Within TPSS, a sheet of Sn3GeO4 (I4mm) (1 layer) is found to have a VBM depth below vacuum of 5.47 eV.

Within PET-OMAD-S (machine-learned potential), TaNbCN (I-4m2) is found to have a frequency of the highest optical mode at Γ in the computed cell of 616.0 1/cm.